reactant complex of the gas-phase oxidative addition Ir(C2H4)(acac) + HCl → IrH(C2H4)(acac)Cl, singlet; acac: acetylacetonate by ωB97X-D3(BJ) → Cl-H distance (bond that the reaction breaks) 1.29 Å, Cl-H Mayer bond order (bond that the reaction breaks) 0.93, Ir-Cl distance (bond that the reaction forms) 2.35 Å, Ir-Cl Mayer bond order (bond that the reaction forms) 0.49, Ir-H distance (bond that the reaction forms) 2.80 Å, Ir-H Mayer bond order (bond that the reaction forms) 0.00
gas-phase oxidative addition Pt(acac)2 + HCl → PtH(acac)2Cl, acac: acetylacetonate by ωB97X-D3(BJ) (remark: a species has a lower, rearranged form) → Cl-H distance (broken bond, in the product) 2.70 Å, Cl-H Mayer bond order (broken bond, in the product) 0.00, Pt-Cl distance (new bond in the product) 2.27 Å, Pt-Cl Mayer bond order (new bond in the product) 0.88, Pt-H distance (new bond in the product) 1.53 Å, Pt-H Mayer bond order (new bond in the product) 0.91
the reactant complex of the gas-phase oxidative addition Ru(chd)(CO)2 + HCl → RuH(chd)Cl(CO)2, singlet; chd: 1,3-cyclohexadiene by ωB97X-D3(BJ) → Cl-H distance (bond that the reaction breaks) 1.28 Å, Cl-H Mayer bond order (bond that the reaction breaks) 0.95, Ru-Cl distance (bond that the reaction forms) 2.56 Å, Ru-Cl Mayer bond order (bond that the reaction forms) 0.34, Ru-H distance (bond that the reaction forms) 3.15 Å, Ru-H Mayer bond order (bond that the reaction forms) 0.00
gas-phase oxidative addition Mo(CH2CHCH2)Cp(CO) + HCl → MoH(CH2CHCH2)CpCl(CO) by ωB97X-D3(BJ) (remark: a species has a lower, rearranged form) → Cl-H distance (broken bond, in the product) 2.54 Å, Cl-H Mayer bond order (broken bond, in the product) 0.00, Mo-Cl distance (new bond in the product) 2.45 Å, Mo-Cl Mayer bond order (new bond in the product) 0.94, Mo-H distance (new bond in the product) 1.72 Å, Mo-H Mayer bond order (new bond in the product) 0.56
the transition state of the gas-phase oxidative addition WCp2 + HCl → WHCp2Cl, triplet path by ωB97X-D3(BJ) → Cl-H distance (breaking bond) 1.69 Å, Cl-H Mayer bond order (breaking bond) 0.34, W-Cl distance (forming bond) 3.31 Å, W-Cl Mayer bond order (forming bond) 0.28, W-H distance (forming bond) 1.82 Å, W-H Mayer bond order (forming bond) 0.53
the gas-phase abstraction SiH2Cl2 + Cl → SiHCl2 + HCl by ωB97X-D3(BJ) → Cl-H distance (new bond in the second product) 1.28 Å, Cl-H Mayer bond order (new bond in the second product) 0.99, Hirshfeld charge on the Cl in the second product -0.13 e
the transition state of the gas-phase oxidative addition Ir(acac)(CO)2 + HCl → IrH(acac)Cl(CO)2, singlet path; acac: acetylacetonate by ωB97X-D3(BJ) → Cl-H distance (breaking bond) 1.72 Å, Cl-H Mayer bond order (breaking bond) 0.36, Ir-Cl distance (forming bond) 2.61 Å, Ir-Cl Mayer bond order (forming bond) 0.45, Ir-H distance (forming bond) 1.62 Å, Ir-H Mayer bond order (forming bond) 0.60
initial complex formed between RuCl2(CO)2 and HCl in the gas phase before the oxidative-addition step that yields RuHCl3(CO)2, multiplicity: singlet by ωB97X-D3(BJ) → Cl-H distance (bond that the reaction breaks) 1.31 Å, Cl-H Mayer bond order (bond that the reaction breaks) 0.89, Ru-Cl distance (bond that the reaction forms) 2.49 Å, Ru-Cl Mayer bond order (bond that the reaction forms) 0.42, Ru-H distance (bond that the reaction forms) 2.74 Å, Ru-H Mayer bond order (bond that the reaction forms) 0.00
the reactant complex of the gas-phase oxidative addition Rh(MeCp) + HCl → RhH(MeCp)Cl, triplet by ωB97X-D3(BJ) → Cl-H distance (bond that the reaction breaks) 1.29 Å, Cl-H Mayer bond order (bond that the reaction breaks) 0.95, Rh-Cl distance (bond that the reaction forms) 2.44 Å, Rh-Cl Mayer bond order (bond that the reaction forms) 0.37, Rh-H distance (bond that the reaction forms) 3.08 Å, Rh-H Mayer bond order (bond that the reaction forms) 0.00
initial complex formed between CuI and HCl in the gas phase before the oxidative-addition step that yields CuHClI, multiplicity: singlet by ωB97X-D3(BJ) → Cl-H distance (bond that the reaction breaks) 1.29 Å, Cl-H Mayer bond order (bond that the reaction breaks) 0.95, Cu-Cl distance (bond that the reaction forms) 2.26 Å, Cu-Cl Mayer bond order (bond that the reaction forms) 0.45, Cu-H distance (bond that the reaction forms) 2.76 Å, Cu-H Mayer bond order (bond that the reaction forms) 0.00
oxidative addition reaction IrH(CO)3 + HCl → IrH2Cl(CO)3 in the gas phase by ωB97X-D3(BJ) → Cl-H distance (broken bond, in the product) 2.91 Å, Cl-H Mayer bond order (broken bond, in the product) 0.00, Ir-Cl distance (new bond in the product) 2.43 Å, Ir-Cl Mayer bond order (new bond in the product) 0.61, Ir-H distance (new bond in the product) 1.61 Å, Ir-H Mayer bond order (new bond in the product) 0.78
reactant complex of the gas-phase oxidative addition Rh(acac) + HCl → RhH(acac)Cl, triplet; acac: acetylacetonate by ωB97X-D3(BJ) → Cl-H distance (bond that the reaction breaks) 1.30 Å, Cl-H Mayer bond order (bond that the reaction breaks) 0.91, Rh-Cl distance (bond that the reaction forms) 2.51 Å, Rh-Cl Mayer bond order (bond that the reaction forms) 0.38, Rh-H distance (bond that the reaction forms) 2.62 Å, Rh-H Mayer bond order (bond that the reaction forms) 0.00
the gas-phase oxidative addition Ru(C6H6) + HCl → RuH(C6H6)Cl by ωB97X-D3(BJ) → Cl-H distance (reacting bond in the second reactant) 1.28 Å, Cl-H Mayer bond order (reacting bond in the second reactant) 0.99, Hirshfeld charge on the Cl in the second reactant -0.13 e
TS(Co(CO)2(NO) + HCl → CoHCl(CO)2(NO), gas-phase oxidative addition), on the singlet potential energy surface by ωB97X-D3(BJ) (remark: spin-contaminated) → Cl-H distance (breaking bond) 1.76 Å, Cl-H Mayer bond order (breaking bond) 0.28, Co-Cl distance (forming bond) 2.28 Å, Co-Cl Mayer bond order (forming bond) 0.71, Co-H distance (forming bond) 1.49 Å, Co-H Mayer bond order (forming bond) 0.58
TS(RhCl3 + HCl → RhHCl4, gas-phase oxidative addition), on the triplet surface by ωB97X-D3(BJ) → Cl-H distance (breaking bond) 1.78 Å, Cl-H Mayer bond order (breaking bond) 0.30, Rh-Cl distance (forming bond) 2.26 Å, Rh-Cl Mayer bond order (forming bond) 0.78, Rh-H distance (forming bond) 1.54 Å, Rh-H Mayer bond order (forming bond) 0.67